First-principles data

| formula | functional | remark | thermochemical onset at 0 K [eV] |
|---|---|---|---|
| gas-phase dissociative ionization e⁻ + Ta(NtBu)(NH2)3 → Ta(NH2)3⁺ + NtBu + 2 e⁻ | r2SCAN-D4//ωB97X-D3(BJ) | not checked against measurements | 11.47 |
| gas-phase DEA channel Mo(CO)3(PF3) + e⁻ → Mo(CO)2(PF3)⁻ + CO | B2GP-PLYP-D3(BJ)//ωB97X-D3(BJ) | not checked against measurements | 0.15 |